Simulation summary

When CuClI(100) surface (#2) (16.2 Å film) is calculated with DFT-HSE06, the density of states N(E) averaged over approximately E_F ± 0.2 eV is 0.571 states/eV per atom.

We ran DFT-r2SCAN on the (100) surface of RuB (I41md) (8.5 Å film) and found that its density of states N(E) averaged over approximately E_F ± 0.2 eV is 0.593 states/eV per atom.

We ran DFT (LDA) on the (010) surface of Rh4NiZn (C2/m) (11.8 Å film) and found that its density of states N(E) averaged over approximately E_F ± 0.2 eV is 1.681 states/eV per atom.

We ran MGGAC on YPd2Au8(100) surface (#12) (21.6 Å film) and found that its density of states N(E) averaged over approximately E_F ± 0.2 eV is 0.364 states/eV per atom.

When Cr2Mn(10-10) surface (#164) (10.2 Å film) is calculated with DFT-PBEsol, the density of states N(E) averaged over approximately E_F ± 0.2 eV is 1.364 states/eV per atom.

We ran r²SCAN+D3(BJ)-ATM on the (11-20) surface of Ag5Al3 (R3m) (7.3 Å film) and found that its density of states N(E) averaged over approximately E_F ± 0.2 eV is 0.296 states/eV per atom.

When Au2Zn2In(101) surface (#139) (10.7 Å film) is calculated with DFT-r2SCAN, the density of states N(E) averaged over approximately E_F ± 0.2 eV is 0.279 states/eV per atom.

When the (010) surface of Y6GeTe3Se2 (C2/m) (6.2 Å film) is calculated with WC, the density of states N(E) averaged over approximately E_F ± 0.2 eV is 0.464 states/eV per atom.

When a (001)-oriented slab of CaNiIn2 (about 8 Å thick, with Sn for the outermost In) is calculated with DFT-HSE06, the density of states N(E) averaged over approximately E_F ± 0.2 eV is 0.437 states/eV per atom.

We ran HISS on Ti7Rh (#71) and found that its density of states N(E) averaged over approximately E_F ± 0.2 eV is 0.757 states/eV per atom.

When Mn3Fe2Co2 (#166) is calculated with DFT-PBEsol, the density of states N(E) averaged over approximately E_F ± 0.2 eV is 1.564 states/eV per atom, the G_VRH is 168.4 GPa, the Hill-averaged Young's modulus is 427.3 GPa, the c11 is 576.0 GPa, the c12 is 198.7 GPa and the c13 is 150.1 GPa.

We ran DFT-PBEsol on NiSn(11-20) surface (#194) (13.7 Å film) and found that its density of states N(E) averaged over approximately E_F ± 0.2 eV is 0.559 states/eV per atom.

When the (10-10) surface of Sn2GeSi (P-3m1) (11.0 Å film, hydrogen-capped) is calculated with DFT-r2SCAN, the density of states N(E) averaged over approximately E_F ± 0.2 eV is 0.039 states/eV per atom and the surface energy γ relative to the bulk crystal and gas-phase H2 is 0.074 J m⁻².

We ran HSE03 on Mn3B4(100) surface (#71) (4.4 Å film) and found that its density of states N(E) averaged over approximately E_F ± 0.2 eV is 0.242 states/eV per atom, its spin polarization ratio near the Fermi energy is 7.99 % and its largest single-site spin moment (m_max) is 3.605 Bohr magnetons.

We ran HSE06+D3(BJ) on a sheet of NbWSSe3 (Pmn21) (3 layers) and found that its density of states N(E) averaged over approximately E_F ± 0.2 eV is 0.316 states/eV per atom.

When CaRh2GaSi(100) surface (#129) (8.2 Å film) is calculated with HISS, the density of states N(E) averaged over approximately E_F ± 0.2 eV is 0.278 states/eV per atom.